First-principles data

Task: estimate the PET-OMat-S (machine-learned potential) result for the (110) surface of TiAuZn2 (F-43m) (4.4 Å film).
Answer: surface energy per unit area 1.05 J/m^2

Task: estimate the DFT (r2SCAN) result for orthorhombic RhMoP(0 1 0) (Pnma) (thickness t = 7.8 Å).
Answer: surface energy per unit area 2.55 J/m^2